Calculated properties

## CaInN [P4/nmm], (100) surface, 10.9 Å film
DFT-r2SCAN results
average nearest-neighbour interatomic distance: 2.157 Å
slab thickness between the outermost nuclei: 9.642 Å
min. internuclear distance: 2.019 Å

## Mn3B2 [P4/mbm], (101) surface, 5.1 Å film
DFT-r2SCAN results
remark: doubtful
work function: 4.16 eV

## C2Ga2MnV3 [P3m1], Ni substituting for Mn (Ni(Mn)), 1 in 4
DFT-r2SCAN results
substitutional energy: 0.70 eV

## TaW4MoN6 [P3m1], neutral W vacancy (site 4 of 4), 48-atom cell
vdW-DF2 results
mean density of states in a window of roughly ±0.4 eV centred on EF: 0.580 states/eV per atom

## MnN [I4/mmm], S substituting for N (SN), 1 in 16
PBEsol+DMFT results
maximum long-time d-shell magnetic moment in the paramagnetic phase: 3.565 Bohr magnetons
largest unscreened (instantaneous) d-shell local moment: 3.769 Bohr magnetons

## Rh2InSn, (100) film, about 9 Å thick ({110} on the underlying cubic axes), with Fe for the outermost In
DFT-PBEsol results
average nearest-neighbour interatomic distance: 2.631 Å
distance between the outermost atomic planes: 6.812 Å
substituent–host nearest-neighbor distance in the film: 2.598 Å

## beta-PbO2 [P42/mnm], (100) surface, 5.0 Å film
DFT-HSE06 results
E_vac − E_CBM: 6.86 eV

## NbMo8 [I4/mmm], (110) surface, 6.7 Å film
DFT-r2SCAN results
work function: 4.74 eV

## Cs2HgK2Sb2 [R-3m], (11-20)-oriented surface, 15.2 Å film
TM results
remark: doubtful: it includes the strain energy of another functional's geometry
E_surf: 0.23 J m⁻²

## Co3GaMg2 [P6_3/mmc], (10-10)-oriented surface, 8.4 Å film
DFT-PBEsol results
E_surf: 1.83 J m⁻²

## GeMgN2 [P2_1/c], (001)-oriented surface, 8.3 Å film
DFT-PBEsol results
E_surf: 1.94 J m⁻²

## MoSi4Ti [C2/m], (001)-oriented surface, 21.2 Å film
DFT-PBEsol results
work function: 4.34 eV

## S2SnSr [P2_1/m], (010)-oriented surface, 8.3 Å film
MACE-MPA-0 (machine-learned potential) results
E_surf: 0.40 J m⁻²

## InLa3Sn3 [C2/m], (100)-oriented surface, 11.4 Å film
DFT-r2SCAN results
average nearest-neighbour interatomic distance: 3.124 Å
slab thickness between the outermost nuclei: 10.99 Å
min. internuclear distance: 2.933 Å

## CuNiSn2 [Pmma], neutral Cu vacancy (VCu), 32-atom cell, from the pure elements
rev-vdW-DF2 results
remark: doubtful: it includes the strain energy of another functional's geometry
defect formation enthalpy ΔHf: 0.66 eV

## AgSr5Zn4 [P4/mmm]
DFT-HSE06 results
remark: doubtful: it includes the strain energy of another functional's geometry
ΔHf: -0.15 eV per atom

## Ge3Nb8Si3Ti2 [P1], neutral antisite Ti on the Si sublattice (TiSi) (site 1 of 2), 32-atom cell, from the pure elements
OFR2 results
remark: doubtful: it includes the strain energy of another functional's geometry
defect formation enthalpy ΔHf: 2.32 eV

## Cu2GeInLa [P4/nmm]
PET-OMAD-S (machine-learned potential) results
bulk elastic modulus: 83 GPa

## TaIr [I41/amd], (101) surface, 10.6 Å film
DFT-r2SCAN results
E_surf: 3.21 J m⁻²

## Sc5GaN6 [C2/m], (010) surface, 4.7 Å film
DFT (LDA) results
work function: 3.75 eV

## MnRuCoSn [F-43m]
N12 results
mean density of states in a window of roughly ±0.2 eV centred on EF: 0.712 states/eV per atom
average vF: 1.624 10⁵ m/s
DOS spin polarization near EF: 82.48 %
largest local spin magnetic moment μ_spin: 3.012 Bohr magnetons

## AgCdCuSe4Sn [I-4], Cl substituting for Se (ClSe), 1 in 20
DFT-r2SCAN results
theoretical largest energy gap near the Fermi level: 0.338 eV
theoretical energy of the lowest unoccupied state relative to the highest occupied state: 0.000 eV

## Ga5PtRh4 [P4/mmm]
DFT-PBEsol results
bulk elastic modulus: 206 GPa

## GaNiPdSc [F-43m], neutral antisite Ni on the Pd sublattice (NiPd), 32-atom cell
TASK results
mean density of states in a window of roughly ±0.4 eV centred on EF: 0.541 states/eV per atom

## Ag2Ba2CoO2Se2 [I4/mmm], (100)-oriented surface, 8.1 Å film
DFT-r2SCAN results
remark: doubtful: the cell isn't fully relaxed
magnetic moment per atom: 0.29 μB per atom

## B2CaGeO6 [R-3], Cr substituting for Ge (CrGe), 1 in 4
DFT-HSE06 results
theoretical largest energy gap near the Fermi level: 2.596 eV
theoretical energy of the lowest unoccupied state relative to the highest occupied state: 2.596 eV
net μ_spin per cell: 2 Bohr magnetons
largest local spin magnetic moment μ_spin: 1.806 Bohr magnetons

## Ag3Cu2 [I4/mmm]
DFT-PBEsol results
ΔHf: 0.05 eV per atom

## Mg5HfAu6 [C2/m]
DFT (LDA) results
mean density of states in a window of roughly ±0.4 eV centred on EF: 0.373 states/eV per atom

## HfNTi [P3m1]
r2SCAN+SOC results
mean density of states in a window of roughly ±0.4 eV centred on EF: 0.703 states/eV per atom

## NiPt3W [C2/c], (110)-oriented surface, 8.4 Å film
BEEF-vdW results
work function: 5.24 eV

## Hf2S2Se4Zr [C2/m]
rVV10 results
lowest q = 0 optical phonon frequency ν_opt (minus sign if imaginary): 52.71 1/cm

## Ag2AuIn2Pd2 [C2/m], (100)-oriented surface, 9.1 Å film
MACE-MPA-0 (machine-learned potential) results
remark: doubtful: the cells may differ in a second way, such as a distortion that only some of them made, so their differences needn't come from the stated change
E_surf: 0.80 J m⁻²